DFT results

| Compound | System | Functional | Remark | Lower bound on the uptake rate on Cu(111) relative to that on HfO₂ at 150 °C, as log10 | Lower bound on the uptake rate on Cu(111) relative to that on HfO₂ at 250 °C, as log10 | Lower bound on the uptake rate on Cu(111) relative to that on HfO₂ at 350 °C, as log10 | Upper bound of log_10(r_Cu(111)/r_HfO₂), r = uptake rate, at 150 °C | Upper bound of log_10(r_Cu(111)/r_HfO₂), r = uptake rate, at 250 °C | Upper bound of log_10(r_Cu(111)/r_HfO₂), r = uptake rate, at 350 °C |
|---|---|---|---|---|---|---|---|---|---|
| pristine Cu(111) compared to a-HfO₂ with a surface OH density of 6.7 per nm² | initial uptake of trichloro(cyclopentadienyl)hafnium with no inhibitor, precursor at 10 Pa | transition-state theory on rev-vdW-DF2//r²SCAN+rVV10 (no better than guessing on published processes) | this method missed its lab check on sticking probabilities; first steps on ideal surfaces, not a film's selectivity; one patch of a glass that a learned potential made; the limits are for a further step that takes 1 s or no time; this approach missed its lab check on selectivity; uptake on HfO2 may be too high | -9.6 | -11.2 | -12.2 | -0.1 | -0.6 | -1.3 |